Formula & Symmetry & System & Functional & Remark & Result \\
\hline
bare Al(111) slab & - & O atom (bonded to C and Si; O-C 1.47 Å, O-Si 1.66 Å) of intact adsorbed Si(OEt)4, at a coverage of 0.91/nm² & RPBE ΔSCF on r²SCAN+rVV10 geometries & not checked against measurements; the hole is probably overscreened in this small cell & core-level O 1s binding-energy shift (relative to O bonded to C and Si in gaseous Si(OEt)4, after adding the adsorbate-free surface's work function) -0.01 eV \\
dissociation of adsorbed NH$_{3}$ into NH$_{2}$* and H* on the Ru/Si-terminated (110) surface of CsCl-type RuSi at a N precoverage of 6.2 nm⁻² & - & 0.97 nm² surface supercell & r²SCAN+rVV10//rev-vdW-DF2 & the same calculation in rev-vdW-DF2 missed its lab check on clean surfaces' barriers; the surface itself rearranges & activation barrier from the adsorbed reactant 1.60 eV; energy of the transition state less that on the clean surface, both relative to the gas -0.44 eV \\
near-interfacial V_Si center in an Al$_{2}$O$_{3}$-on-Si(001) stack & - & 0.4 Å into the Si from interface 2, the lower (001) face of Si against Al2O3, at a site bonded to 2 O + 2 Si & r2SCAN meta-GGA & one site in one model; shallow levels aren't counted; includes a wider rearrangement of the stack & stable charge with the Fermi level at the VBM of Si 0.00 e; stable charge with the Fermi level at the CBM of Si -2 e \\
monoclinic hafnia & - & F$_\text{O}$-Si$_\text{Hf}$, charge 0, spin 1/2, on the O site with 3 Hf at a mean 2.08 Å, about C1 symmetry, nucleus: O with 1 Si at 1.72 Å and 2 Hf at 2.12 to 2.13 Å, 1.72 Å from the atom with the most spin & DD-PBE0 on HSE06 geometries & the sign means little, as η is near 1 & quadrupole coupling eQVzz/h of ¹⁷O -2.49 MHz \\
amorphous indium gallium zinc oxide with an atomic ratio of In:Ga:Zn = 10:1:1 & - & H atom (of a hydroxyl; nearest O at 1.017 and 1.53 Å; its O has In at 2.08 Å (which has 3 O), In at 2.21 Å (6 O), In at 2.43 Å (5 O)) at interstitial H (charge -1; as a hydroxyl; nearest metals In at 2.6 Å, In at 2.6 Å, In at 2.7 Å, In at 2.8 Å and In at 3.1 Å) & r2SCAN meta-GGA & such values missed their lab check, which had only other elements; a learned potential made the glass; it may ionize in a larger cell; metals trap two of the electrons, and in HSE06 such forms are almost never as stable as charge +1 & quadrupole coupling C_Q of ²H 0.155 MHz; field-gradient asymmetry η 0.07 \\
amorphous oxide of Ga and Zn in the atomic ratio 1:5 & - & O atom (bonded to 4 Zn; 3.57 Å from the defect) at an O vacancy holding one H (charge +1; as H on metal; the missing O was bonded to 1 Ga and 3 Zn; nearest metals Ga at 1.8 Å, Zn at 2.0 Å, Zn at 2.5 Å, Zn at 2.7 Å and Ga at 3.2 Å) & LAK on r²SCAN geometries & such values missed their lab check; a learned potential made the glass & quadrupole coupling C_Q of ¹⁷O 2.19 MHz \\
one Cl atom on free-standing monolayer h-BN with a tetravacancy centred on a missing N (the N and its three neighbours) whose 6 edge atoms are O & - & - & rev-vdW-DF2 on r²SCAN+rVV10 geometries & r2SCAN+rVV10 missed the one such barrier measured; a trap on the path costs more to leave; the atom probably desorbs more easily than it passes; partly strain, at r2SCAN+rVV10's lattice constant & barrier to pass through the sheet from where it lands 1.24 eV \\
amorphous oxide of In and Ga in the atomic ratio 1:1 & - & O atom (bonded to 1 In and 2 Ga; 3.16 Å from the defect) at interstitial H (charge +1; as a hydroxyl; nearest metals In at 2.4 Å, Ga at 2.4 Å, Ga at 2.5 Å, In at 2.6 Å and In at 3.8 Å) & HSE06 on r²SCAN geometries & such values missed their lab check; a learned potential made the glass & quadrupole coupling C_Q of ¹⁷O 3.91 MHz \\
tetragonal SrTiO3 & I4/mcm & Hg on Ti's site, net spin 0 μB at charge +2 and 1 μB at charge +1 & r2SCAN meta-GGA & one charge is never the lowest (negative U); depends on the cell's size; may include a distortion of the host itself & mass-weighted displacement ΔQ between the charge states (+2/+1) 1.68 amu^½ Å; largest displacement of an atom between the charge states (+2/+1) 0.12 Å \\
tungsten & No. 229 & ordered substitutional alloy with Cr occupying 1/16 of the W sites, W$_{15}$Cr (Pm-3m), neutral cell & RPBE & - & mean lattice constant a (of the host's cell) 3.180 Å \\
elementary step CH$_{3}$OH* ⟶ CH$_{3}$O* + H* on a Ru(10-15) surface precovered with 2,4-dimethylpentadienyl (C7H11) at 1.2 nm⁻² & - & 1.69 nm² cell, dmpd: 2,4-dimethylpentadienyl & harmonic transition-state theory on optB88-vdW//rev-vdW-DF2 & the same calculation in rev-vdW-DF2 missed its lab check on clean surfaces' barriers & log10 of the forward rate constant in s⁻¹ (200 °C) 9.8; log10 of the forward rate constant in s⁻¹ (300 °C) 10.4; log10 of the forward rate constant in s⁻¹ (400 °C) 10.8; log10 of the backward rate constant in s⁻¹ (300 °C, per site at unit coverages) 2.7 \\
bare Rh(111) & - & ordered monolayer of the alkyne C12H5F17 (R-C≡CH → RCC* + ½ H2, R = 1H,1H,2H,2H-perfluorodecyl), 2.3 molecules per nm², 1 per cell & BEEF-vdW on rev-vdW-DF2 geometries & this kind of calculation missed its lab check; such changes were mostly too negative & change in work function on coating 0.10 eV \\
zircon-type hafnium orthosilicate & - & N$_\text{O}$ center & HSE06 hybrid DFT & a further charge may be stable; not checked against measurements & lowest stable charge -1 e \\
slab model of the antipolar orthorhombic Pbca Hf$_{0.5}$Zr$_{0.5}$O$_{2}$ (100) surface (free-standing, 6 cation layers) & - & indices defined for lattice constants 10.0, 5.2, 5.1 Å, hafnium and zirconium occupying alternate planes, double-sided adsorption with 2 HF per side in a 27 Å² cell & r²SCAN+rVV10 & not checked against measurements; the bare film is only metastable & energy change from the bare film (per HF taken up, negative if favorable) -2.532 eV \\
SiH$_{3}$Cl on Co/Si-terminated CoSi(100) in the presence of preadsorbed CH$_{2}$CHCH$_{2}$ (3.4 × 10¹⁴ cm⁻²) & - & 1.17 nm² surface supercell & rev-vdW-DF2 & this method missed its lab check on clean surfaces; the layer rearranges into a higher form than its reference, and a lower one may exist; it may split as it lands & adsorption energy (negative if bound) -0.94 eV; change in adsorption energy from the clean surface (positive if weaker) 0.62 eV \\
scission of SiH$_{3}$CH$_{3}$* into CH$_{3}$* and SiH$_{3}$* on Si-terminated MoSi$_{2}$ (112) in its tetragonal form, precovered with 5.6 I atoms per nm² & - & 1.24 nm² surface supercell & harmonic transition-state theory on optB88-vdW//rev-vdW-DF2 & the same calculation in rev-vdW-DF2 missed its lab check on clean surfaces' barriers; the barrier may be far too high, as the path may not begin at the reactant's lowest pose; the surface itself rearranges; the layer rearranges into a higher form than its reference, and a lower one may exist; the search may have missed a lower arrangement of the layer & log10 of the reaction probability per collision from the gas (300 °C, if the layer doesn't block it) -21.7 \\